Simulation summary

Calculations on an O atom (bonded to 1 In and 2 Ga at 1.85 to 2.20 Å) in glassy InGaZnO₄ (sample 1, generated by quenching, no defect introduced) with HSE06 on r²SCAN geometries (remark: such values missed their lab check; a learned potential made the glass) yield a C_Q (e²qQ/h) of ¹⁷O of 4.69 MHz.